Simulation summary

According to B3LYP-D4/C-PCM, the 1st intermediate of aq. Si-Ge cleavage by NH3 (Si(GeH3)(OH)2-GeH3, cluster model for SiGe) (3 further explicit waters, etchant at 1 mol/L, associative path; at this point: adduct) has a length of the Si–Ge bond to the leaving group of 2.406 Å, a new Si–N bond length of 2.196 Å and a new bond–leaving group bond angle of 87 °. According to B3LYP-D4/C-PCM, the first intermediate on the reaction path for Si–Ge cleavage by OH⁻(aq) in SiGe modeled as the Si(GeH3)(OH)2-GeH3 cluster (3 further explicit waters, etchant at 1 mol/L, associative path; at this point: adduct) has a length of the Si–Ge bond to the leaving group of 2.532 Å. According to B3LYP-D4/C-PCM, the first intermediate in the aqueous cleavage of the Si-Ge bond of Si(GeH3)(OH)2-GeH3 (a cluster model of SiGe) by HF with H3O⁺ (3 further explicit waters, etchant at 1 mol/L, its parts already together, associative path; at this point: adduct) has a length of the Si–Ge bond to the leaving group of 2.523 Å, a new Si–F bond length of 1.758 Å and a new bond–leaving group bond angle of 180 °. At the B3LYP-D4/C-PCM level, TS3 for Si–Ge cleavage by HF in the SiGe cluster model Si(GeH3)(OH)2-GeH3 in aqueous solution (3 further explicit waters, etchant at 1 mol/L, associative path; at this point: H transfer) shows a length of the Si–Ge bond to the leaving group of 4.410 Å and a magnitude of the imaginary vibrational frequency of 469 cm^-1.